First-principles data

(11-20)-oriented rhombohedral K4ZnP2 surface (R-3m), 11.2 Å slab by DFT-PBEsol -> calculated smallest direct gap 0.657 eV